Simulation summary

Calculations on the Mn2NiAl3(101) surface (P4/mmm) (8.0 Å thick film) with r2SCAN yield a mean nearest-neighbor separation of 2.538 angstrom, a film thickness measured between the outermost atomic centers of 7.158 angstrom and a shortest interatomic distance of 2.425 angstrom.